formula; space group; observed; method; result
monoclinic Sc5AsSe5; C2/m; -; r2SCAN; "crystal density 4.78 g cm⁻³; energy above the lowest-energy combination of other phases -3 meV atom⁻¹; cohesive energy E_c 5.14 eV/atom; DOS at E_F 0.34 per eV per atom"
tau-MnAl; P4/mmm; MnAl (τ (L1_0), P4/mmm): density = 5.2 g/cm³; r2SCAN; "crystal density 4.90 g cm⁻³; energy above the lowest-energy combination of other phases -66 meV atom⁻¹; cohesive energy E_c 3.74 eV/atom; DOS at E_F 0.36 per eV per atom"
Sc3Zn2Al; Cmmm; -; r2SCAN; "crystal density 4.31 g cm⁻³; energy above the lowest-energy combination of other phases 0 meV atom⁻¹; DOS at E_F 0.78 per eV per atom"
orthorhombic Zn2Ag4Sc3; Cccm; -; r2SCAN+rVV10; "crystal density 7.10 g cm⁻³; energy above the lowest-energy combination of other phases 95 meV atom⁻¹; cohesive energy E_c 3.42 eV/atom; DOS at E_F 0.55 per eV per atom"
L-Ta3LiO8; -; -; r2SCAN; "crystal density 8.20 g cm⁻³; energy above the lowest-energy combination of other phases -11 meV atom⁻¹; cohesive energy E_c 7.06 eV/atom"
Ba4BiSbO; I4mm; -; r2SCAN+rVV10; "crystal density 5.80 g cm⁻³; energy above the lowest-energy combination of other phases -3 meV atom⁻¹; cohesive energy E_c 4.22 eV/atom"
orthorhombic AlPt3Fe2; Cmmm; -; r2SCAN; "crystal density 14.27 g cm⁻³; energy above the lowest-energy combination of other phases 15 meV atom⁻¹; cohesive energy E_c 5.57 eV/atom; DOS at E_F 0.41 per eV per atom"
orthorhombic CuSrN; Pnma; -; r2SCAN+rVV10; "crystal density 5.22 g cm⁻³; energy above the lowest-energy combination of other phases -38 meV atom⁻¹; cohesive energy E_c 4.20 eV/atom"
trigonal strontium digermanide; -; -; vdW-DF-cx; "crystal density 5.19 g cm⁻³; energy above the lowest-energy combination of other phases -37 meV atom⁻¹; DOS at E_F 0.13 per eV per atom"
tetragonal Pd6PaLi; P4/mmm; -; r2SCAN; "crystal density 11.39 g cm⁻³; energy above the lowest-energy combination of other phases -58 meV atom⁻¹; cohesive energy E_c 4.71 eV/atom; DOS at E_F 0.31 per eV per atom"
hexagonal Ti4ZnN3; P63/mmc; -; r2SCAN; "crystal density 5.53 g cm⁻³; energy above the lowest-energy combination of other phases 26 meV atom⁻¹; cohesive energy E_c 5.86 eV/atom; DOS at E_F 0.53 per eV per atom"
orthorhombic Nb2Mg3O8; Cmce; -; r2SCAN; "crystal density 4.12 g cm⁻³; energy above the lowest-energy combination of other phases 46 meV atom⁻¹; cohesive energy E_c 6.09 eV/atom"
orthorhombic ZrGeSi; Cmcm; -; r2SCAN; "crystal density 6.07 g cm⁻³; energy above the lowest-energy combination of other phases 6 meV atom⁻¹; cohesive energy E_c 5.39 eV/atom; DOS at E_F 0.20 per eV per atom"
trigonal RhPrBr; P-3m1; -; r2SCAN; "crystal density 6.18 g cm⁻³; energy above the lowest-energy combination of other phases -13 meV atom⁻¹; DOS at E_F 0.11 per eV per atom"
rhombohedral ordered Mg0.8Hg0.2S; R-3m; -; r2SCAN+rVV10; "crystal density 4.19 g cm⁻³; energy above the lowest-energy combination of other phases 63 meV atom⁻¹; cohesive energy E_c 3.68 eV/atom"
hollandite Ti4KO8; -; -; r2SCAN; "crystal density 3.91 g cm⁻³; energy above the lowest-energy combination of other phases 3 meV atom⁻¹; cohesive energy E_c 6.45 eV/atom; DOS at E_F 0.33 per eV per atom"
monoclinic ZnCu2GeTe2S2; C2; -; r2SCAN; "crystal density 5.39 g cm⁻³; energy above the lowest-energy combination of other phases 58 meV atom⁻¹; cohesive energy E_c 3.31 eV/atom"
wurtz-stannite copper zinc silicon sulfide; -; density = 3.97 g/cm³ (orthorhombic wurtz-stannite, calculated from X-ray cell); r2SCAN; "crystal density 4.04 g cm⁻³; energy above the lowest-energy combination of other phases -15 meV atom⁻¹; cohesive energy E_c 3.89 eV/atom"
tetragonal Ga2ZnGeN4; I-42m; -; r2SCAN+rVV10; "crystal density 6.14 g cm⁻³; energy above the lowest-energy combination of other phases 5 meV atom⁻¹; cohesive energy E_c 4.42 eV/atom"
rock-salt ScP; Fm-3m; density = 3.365 g/cm³ (NaCl type, powder, x-ray density), cohesive energy = 1062 kJ/mol (heats of formation); r2SCAN; "crystal density 3.35 g cm⁻³; energy above the lowest-energy combination of other phases -267 meV atom⁻¹; cohesive energy E_c 5.40 eV/atom; DOS at E_F 0.10 per eV per atom"
Li4CoTeO6; C2; -; r2SCAN+U; "crystal density 4.61 g cm⁻³; energy above the lowest-energy combination of other phases -23 meV atom⁻¹"
monoclinic SnCo3O6; P2/m; -; r2SCAN; "crystal density 6.35 g cm⁻³; cohesive energy E_c 4.78 eV/atom"
B2 CoFe; Pm-3m; density = 8.2 g/cm³ (wairauite); r2SCAN+rVV10; "crystal density 8.45 g cm⁻³; energy above the lowest-energy combination of other phases -21 meV atom⁻¹; cohesive energy E_c 5.17 eV/atom; DOS at E_F 0.32 per eV per atom"
2H-barium cobaltite; -; density = 6.1 g/cm³ (BaNiO3 type); r2SCAN; "crystal density 6.22 g cm⁻³; energy above the lowest-energy combination of other phases -61 meV atom⁻¹; cohesive energy E_c 5.11 eV/atom; DOS at E_F 0.50 per eV per atom"